Calculated properties

a-InZnO (In:Zn = 1:5), Zn atom (with a share of the trapped electrons; neighbours O at 1.97, 2.00 and 2.07 Å; nearest metal Zn at 2.51 Å; 1.81 Å from the defect) at an O vacancy (charge 0; the missing O was bonded to 4 Zn; nearest metals Zn at 1.6 Å, Zn at 1.8 Å, Zn at 1.8 Å, Zn at 2.2 Å and Zn at 2.7 Å); LAK on r2SCAN geometries (remark: such values missed their lab check; a learned potential made the glass; it may ionize in a larger cell); C_Q (e²qQ/h) of ⁶⁷Zn 9.9 MHz; EFG asymmetry parameter η 0.66
a-GaZnO (Ga:Zn = 1:5), Zn atom (bonded to 4 O; 2.73 Å from the defect) at interstitial H (charge +1; as a hydroxyl; nearest metals Zn at 2.4 Å, Zn at 2.4 Å, Zn at 2.5 Å, Zn at 2.5 Å and Zn at 2.7 Å); r2SCAN (remark: such values missed their lab check; a learned potential made the glass); C_Q (e²qQ/h) of ⁶⁷Zn 24.9 MHz; EFG asymmetry parameter η 0.22